Calculated properties

1. CuInSn (space group P42/mmc): r2SCAN+D3(BJ)-ATM formation energy 0.0 eV/atom
2. Cu3Ga (space group #225): LDA formation energy -0.1 eV/atom
3. SbScSe2Te (space group Cm): HSE06+D3(BJ) formation energy -1.0 eV/atom
4. Ti5W (space group #123): r2SCAN+SOC formation energy 0.1 eV/atom
5. Cs2K2OCl2 (space group I4/mmm): MS-B86bl formation energy -1.5 eV/atom
6. HfTiCSi (space group #31): PBEsol formation energy -0.6 eV/atom
7. SrCa3Ge2O8 (space group #6): r2SCAN+rVV10 formation energy -2.7 eV/atom
8. BaSiF6 (space group #225): PBEsol formation energy -3.5 eV/atom [lab value: BaSiF6 (R-3m): formation enthalpy -2894 kJ/mol (298 K)]
9. K2NaOI (space group #123): SevenNet-l3i5 (machine-learned potential) formation energy -1.3 eV/atom
10. Rb2Pt3Se4 (space group #69): vdW-DF3-opt2 formation energy -0.7 eV/atom
11. PbSnSeS (space group #12): LDA (remark: doubtful: it includes the strain energy of another functional's geometry) formation energy -0.5 eV/atom
12. Sc4Sb2AsTe (space group #65): HSE06 formation energy -1.3 eV/atom
13. Rb2K3NaF6 (space group #5): HSE06 formation energy -2.7 eV/atom
14. MgCdSe2 (space group Cm): SOGGA formation energy -0.8 eV/atom
15. PbCdSn2Se4 (space group #12): PET-OMat-S (machine-learned potential) formation energy -0.5 eV/atom
16. Ti2IrRh3Sn2 (space group #21): r2SCAN+SOC formation energy -0.8 eV/atom
17. CaHfNb2B8 (space group #71): LDA (remark: doubtful: it includes the strain energy of another functional's geometry) formation energy -0.8 eV/atom
18. TlHgRhI6 (space group #149): r2SCAN+D3(BJ)-ATM+SOC formation energy -0.6 eV/atom
19. Sr2Sn (space group #225): PET-MAD-S 1.6 (machine-learned potential) formation energy -0.7 eV/atom
20. BaYAgS2Se (space group Cmcm): PET-OMAD-S (machine-learned potential) formation energy -1.6 eV/atom
21. InPS4 (space group #82): PBEsol+D3(BJ) (remark: doubtful: it includes the strain energy of another functional's geometry) formation energy -0.5 eV/atom
22. Sc3PtZn3Si2 (space group #189): PET-MAD-S 1.6 (machine-learned potential) formation energy -0.8 eV/atom
23. AuZnGe (space group #216): SevenNet-l3i5 (machine-learned potential) formation energy -0.1 eV/atom
24. Ca3Lu4O9 (space group R32): r2SCAN+D3(BJ)-ATM formation energy -3.6 eV/atom
25. In3GaS3Se3 (space group R3): LDA formation energy -0.6 eV/atom
26. NbIrCuPt (space group Pmmm): PBEsol formation energy -0.3 eV/atom
27. Au5AgAl (space group #123): PBEsol formation energy -0.2 eV/atom
28. Ba2GeS4 (space group #11): r2SCAN formation energy -1.7 eV/atom
29. Li2CdSiSeTe3 (space group #8): PBEsol formation energy -0.6 eV/atom
30. La3O4Br (space group #123): PBEsol formation energy -3.3 eV/atom
31. Pd9Al2In (space group #71): r2SCAN formation energy -0.6 eV/atom
32. Mg3In2 (space group #164): PET-MAD-S 1.6 (machine-learned potential) formation energy 0.0 eV/atom